DFT results

1. orthorhombic HfNNb (Cmmm, No. 65): DFT-PBEsol theoretical band gap 0.0 eV